DFT results

Fr2HgF4 (space group I4/mmm, #139) was studied in r2SCAN, where its mean Bader charge (Fr) equals 0.93 e, its mean Bader charge (Hg) equals 1.27 e and its mean Bader charge (F) equals -0.78 e. Within r2SCAN, Ni2CuB2 (space group P4/mbm, #127) is found to have a mean Bader charge (Ni) of 0.17 e, a mean Bader charge (Cu) of 0.19 e and a mean Bader charge (B) of -0.26 e. Within r2SCAN, Ti2AuC (space group R-3m, #166) is found to have a mean Bader charge (Ti) of 1.59 e, a mean Bader charge (Au) of -1.14 e and a mean Bader charge (C) of -2.04 e. Within r2SCAN+rVV10, PtSeO3 (space group C2/m, #12) is found to have a mean Bader charge (Pt) of 0.99 e, a mean Bader charge (Se) of 2.05 e and a mean Bader charge (O) of -1.01 e. NaZn13 (space group Fm-3c, #226) was studied in r2SCAN, where its mean Bader charge (Na) equals 0.86 e and its mean Bader charge (Zn) equals -0.07 e. Within r2SCAN, CaLa2Sc (space group R-3m, #166) is found to have a mean Bader charge (Ca) of 0.86 e, a mean Bader charge (La) of -0.41 e and a mean Bader charge (Sc) of -0.04 e. Within r2SCAN, Sc3RhCu (space group Cmcm, #63) is found to have a mean Bader charge (Sc) of 1.28 e, a mean Bader charge (Rh) of -2.37 e and a mean Bader charge (Cu) of -1.48 e. Within r2SCAN+U, EuNp(PO4)2 (space group P-1) is found to have a mean Bader charge (Eu) of 2.05 e, a mean Bader charge (Np) of 2.52 e, a mean Bader charge (P) of 3.88 e and a mean Bader charge (O) of -1.54 e. Ta2Ru5B2As (space group P4/mbm, #127) was studied in r2SCAN, where its mean Bader charge (Ta) equals 1.43 e, its mean Bader charge (Ru) equals -0.43 e, its mean Bader charge (B) equals -0.29 e and its mean Bader charge (As) equals -0.10 e. AgPd2AuF8 (space group P-1, #2) was studied in r2SCAN+rVV10, where its mean Bader charge (Ag) equals 1.18 e, its mean Bader charge (Pd) equals 1.26 e, its mean Bader charge (Au) equals 1.23 e and its mean Bader charge (F) equals -0.62 e. PdPt4Se8 (space group R-3m, #166) was studied in r2SCAN, where its mean Bader charge (Pd) equals 0.18 e, its mean Bader charge (Pt) equals 0.18 e and its mean Bader charge (Se) equals -0.11 e. AgCoCr4Se8 (space group F-43m, #216) was studied in r2SCAN, where its mean Bader charge (Ag) equals 0.35 e, its mean Bader charge (Co) equals 0.83 e, its mean Bader charge (Cr) equals 1.25 e and its mean Bader charge (Se) equals -0.77 e. V6PtGa (space group Pm-3, #200) was studied in r2SCAN, where its mean Bader charge (V) equals 0.58 e, its mean Bader charge (Pt) equals -2.34 e and its mean Bader charge (Ga) equals -1.16 e. Within r2SCAN, YTiAl4 (space group F-43m, #216) is found to have a mean Bader charge (Y) of 1.39 e, a mean Bader charge (Ti) of 0.87 e and a mean Bader charge (Al) of -0.57 e. Within r2SCAN, HfZrMoPt (space group F-43m, #216) is found to have a mean Bader charge (Hf) of 1.46 e, a mean Bader charge (Zr) of 1.50 e, a mean Bader charge (Mo) of -0.86 e and a mean Bader charge (Pt) of -2.10 e. KBaAsO4 (space group Pnma, #62) was studied in r2SCAN, where its mean Bader charge (K) equals 0.87 e, its mean Bader charge (Ba) equals 1.66 e, its mean Bader charge (As) equals 2.75 e and its mean Bader charge (O) equals -1.32 e.